Computed values

With r²SCAN+rVV10, we obtain for LaMn2GeN (Cmcm) a volume per atom of 16.4 Å3/atom.
With r²SCAN+rVV10, we obtain for Hg7Cd24RuTe32 (P-43m) a volume per atom of 34.5 Å3/atom.